formula, space group, case, functional, remark, result, measured
FeNiCu2, "P4mm, tetragonal", -, PBEsol+SOC, -, total magnetic moment per atom 0.73 μB/atom, -
PbP, "R-3m, rhombohedral", -, rev-vdW-DF2, -, density of states N(E) averaged over approximately E_F ± 0.2 eV 0.351 states/eV per atom; Fermi velocity averaged over the Fermi surface 6.115 10⁵ m/s, -
Si2SO3, "Cc, monoclinic", "ordered, space group P1, 54% unlike pairs", DFT-PBEsol, -, "E − E(C2 order, 54% unlike pairs) -6.966 meV per atom", -
ZrPt6Cu, "P4/mmm, tetragonal", -, DFT-r2SCAN, -, volume per atom 15.4 A^3/atom, -
AlB2-type NbB2, "P6/mmm, hexagonal", +1.2% biaxial strain parallel to (10-10), DFT-PBEsol, -, density of states N(E) averaged over approximately E_F ± 0.2 eV 0.353 states/eV per atom; Fermi velocity averaged over the Fermi surface 8.004 10⁵ m/s; strain energy 5.117 meV per atom; mean in-plane stress σ_∥ (positive = tensile) 7.540 GPa, -
Ta6FeAlGa, "P-6, hexagonal", "uniaxially strained by +1% along [0001], zero transverse strain", DFT-PBEsol, -, density of states N(E) averaged over approximately E_F ± 0.2 eV 0.604 states/eV per atom; strain energy 1.284 meV per atom; stress along the uniaxial loading direction (positive for tension) 2.555 GPa, -
TiSn2Te6, "R-3, rhombohedral", "ordered, space group R3, 67% unlike pairs", r²SCAN+D3(BJ), -, ρ_calc 6.342 g/cm^3; mean nearest-neighbor separation 2.822 Å; lattice parameter along the a axis 7.185 Å; unit cell dimension c 36.93 Å, -
YSc2AlN4, Pmmm, -, optB88-vdW, -, volume per atom 11.6 A^3/atom, -
URhAl, P-62m, -, DFT-r2SCAN, -, density of states N(E) averaged over approximately E_F ± 0.2 eV 0.940 states/eV per atom; electron spin polarization in an energy window around E_F 43.06 %; largest local spin magnetic moment μ_spin 2.156 μ_B, "ordered moment = 0.94 μB (ZrNiAl type, for U, polarized neutron diffraction)"
Zr2ScRh3, "Immm, orthorhombic", -, OFR2, -, density of states N(E) averaged over approximately E_F ± 0.2 eV 0.626 states/eV per atom, -
BaIn2O4, "P21/m, monoclinic", +0.8% biaxial strain parallel to (100), DFT-r2SCAN, doubtful, m_h* (harmonic average over directions) 1.586 m_e, -
Nb3W2Mo4, "P-3m1, trigonal", -, SCAN, doubtful, density of states N(E) averaged over approximately E_F ± 0.2 eV 0.507 states/eV per atom, -
CsSnI3, "Cmcm, orthorhombic", -, evGW@r²SCAN, -, theoretical band gap 3.13 eV, -
KIn2TiCl6, "R3, rhombohedral", -, DFT-r2SCAN, doubtful: it includes the strain energy of another functional's geometry, heat of formation -1.56 eV/atom, -
CaFeOTe, "Cmcm, orthorhombic", -, PBEsol+DMFT, -, theoretical band gap 1.71 eV, -
Ga5Al3Se7S, "P3m1, trigonal", at p = 1.5 GPa, HSE06+D3, -, lattice parameter along the a axis 3.697 Å; unit cell dimension c 31.61 Å; ρ_calc 4.502 g/cm^3; mean nearest-neighbor separation 2.422 Å; distance from selenium to the closest atom in its first coordination shell 2.420 Å; longest Se–neighbour distance in the first coordination sphere 2.439 Å, -